1. tetragonal In2S2Te in I4_1md, Sb dopant on a S site, 1 of 12 replaced: DFT (PBEsol) (remark: doubtful) net spin magnetisation per cell 0.115 Bohr magnetons, largest single-site spin moment (m_max) 0.028 Bohr magnetons
2. rhombohedral Al4GaIn3N8 in R-3m: r2SCAN+D3(BJ)-ATM calculated widest gap in the density of states around EF 2.003 eV, calculated gap between the highest occupied and lowest unoccupied levels 2.003 eV
3. trigonal CrKS2 in P-3m1: HSE12 magnetization M 0.75 μB per atom
4. rhombohedral C3Nb5Ti in R3: HSE12 N(E) within ~0.4 eV of EF 0.363 states/eV per atom